Calculated properties

| compound | system | theory | shortest bond from adsorbate N to surface Rh [Å] | N-O bond length within the adsorbate [Å] |
|---|---|---|---|---|
| NO on the (111) surface of rhodium precovered with 3.0 PF$_{3}$ species per nm² | supercell area of 1.01 nm² | rev-vdW-DF2 | 2.02 | 1.21 |